[HSE06 on r²SCAN geometries] underdense amorphous InGaZnO4 of density 5.24 g/cm³, O atom (bonded to 3 In and 1 Zn; 3.22 Å from the defect) at an O vacancy holding one H (charge +1; as H on metal; the missing O was bonded to 2 In and 1 Ga; nearest metals Ga at 1.8 Å, In at 2.3 Å, In at 2.4 Å, Ga at 3.3 Å and In at 3.4 Å) (remark: such values missed their lab check; a learned potential made the glass; the sign means little, as η is near 1): electric quadrupole coupling constant C_Q of the O-17 nucleus = 2.76 MHz